Calculated properties

| Formula | System | Method | Energy of mixing from Bi3SbTe6 and Bi3SbSe6 as such sheets [meV/atom] |
|---|---|---|---|
| Bi₃SbTeSe₅ | free-standing 2D crystal | DFT (PBEsol) | 19.38 |